Calculated properties

Task: estimate the r2SCAN+rVV10 result for H₂S on InP(100) (2×2) with P dimers each bearing a single H (associative (non-dissociative) adsorption at 0.72 nm⁻²).
Answer: shortest adsorbate-surface S(ads)···In(surf) contact (non-bonded) 3.59 Å and largest change in S-H bond length on adsorption 0.006 Å